[r2SCAN] Tl3Ga5C6 (space group Pm): mean distance from the Tl site to its first shell of neighbours = 2.308 Å